Bi2IrCoO6 (space group P4mm, no. 99)
functional: PBE
density ρ: 9.585 g/cm³
mean NN distance: 2.059 angstrom
unit-cell parameter a: 3.906 angstrom
cell parameter along the c axis: 8.687 angstrom
⟨dNN⟩ (Co site, 6-fold coordination): 2.105 angstrom

Ni2InSb (space group P21), at 4 GPa
functional: PBE
near-Fermi-level density of states (DOS, window half-width ≈ 0.2 eV): 0.463 states/eV per atom

IrNiGeSi (space group Pmc21)
functional: MACE-MPA-0 (machine-learned potential)
GH: 68.66 GPa
Young's modulus (Voigt–Reuss–Hill average): 181.5 GPa
ν (Hill average): 0.322
polycrystalline P-wave velocity: 5.018 km s⁻¹
transverse sound velocity vt of the polycrystalline aggregate: 2.574 km s⁻¹
Debye temperature ΘD from the average sound velocity: 355.4 K

AlB3P4 (space group Imm2)
functional: GFN1-xTB (tight binding)
volume per atom: 18.8 A^3/atom

TlBr (space group F-43m, no. 216)
functional: GW (G₀W₀@PBE)
calculated direct band gap: 4.920 eV
measured: TlBr (Pm-3m): smallest direct gap 3.02 eV

RuCo3GeSi3 (space group R3, no. 146), -1.5% equibiaxial strain in (0001)
functional: PBEsol
calculated E_gap: 0.00 eV

SiGe (space group Pmma)
functional: GFN1-xTB (tight binding)
GH: 38.57 GPa
Young's modulus (Voigt–Reuss–Hill average): 99.20 GPa
total energy with respect to the Cm structure: -2.57 meV/atom

AlSc4InN6 (space group C2/m, no. 12)
functional: MACE-MPA-0+D3(BJ) (machine-learned potential)
ΔEf: -1.57 eV/atom

Al4Sb3As (space group Amm2, no. 38), +1.6% equibiaxial strain in (001)
functional: PBE+D3
strain energy per atom: 3.797 meV/atom
direction-averaged in-plane stress σip (positive for tension): 1.324 GPa

Sb4SeS (space group Pc, no. 7), lattice fixed to that of Bi4SeS
functional: PBEsol
mean NN distance: 2.664 angstrom
average distance from the Sb site to the atoms in its nearest-neighbour shell: 3.174 angstrom

ZrGe3Si2N8 (space group C2), +3% biaxial strain in the (001) plane
functional: LDA
calculated direct band gap: 1.750 eV

ZnGeN2 (space group P-6m2, no. 187)
functional: PBE+D3(BJ)
density ρ: 5.336 g/cm³
mean NN distance: 1.878 angstrom
unit-cell parameter a: 3.253 angstrom
cell parameter along the c axis: 5.638 angstrom
⟨dNN⟩ (Ge site, 3-fold coordination): 1.878 angstrom

Cr2AsP7 (space group Cc, no. 9)
functional: PBE
volume per atom: 15.8 A^3/atom

SnO2, sheet, +2% uniaxial strain in its plane, at right angles to a shortest lattice vector
functional: vdW-DF2
electron band mass: 0.35 mₑ

Ru4SiGe3 (space group R3, no. 146)
functional: PBE
remark: doubtful: the gap is so narrow that the bands may be crossed or inverted
calculated direct band gap: 0.242 eV

K2MgMnF6 (space group C2/m)
functional: PBE
density ρ: 3.122 g/cm³
mean NN distance: 2.203 angstrom
unit-cell parameter a: 11.33 angstrom
length of lattice vector b: 3.227 angstrom
cell parameter along the c axis: 7.893 angstrom
β angle of the conventional unit cell: 90.13 °